Simulation summary

r2SCAN gives Mg$_{2}$ZnIn (Imm2, #44) a mass density of 4.551 g cm⁻³, an average nearest-neighbor distance of 2.880 Å, an average bond length from In to its 12 closest atoms of 3.132 Å and an average bond length from Zn to its 12 closest atoms of 3.080 Å. In the lab, LaRhO3 (Pnma) shows a = 3.94 Å (perovskite type, on the paper's own axes) and a density of 7.866 g/cm³ (perovskite, from unit-cell volume). PBEsol gives LaRhO3 (Pnma) a unit-cell edge length a of 5.769 Å, a b of 7.833 Å, a c lattice constant of 5.424 Å, a mass density of 7.852 g cm⁻³, an average nearest-neighbor distance of 2.106 Å and a shortest interatomic distance d$_{min}$ of 2.036 Å.